DFT results

ordered Ga0.4Al0.6Sb(100) slab (Imm2); r2SCAN+rVV10; surface energy per unit area: 0.74 J/m2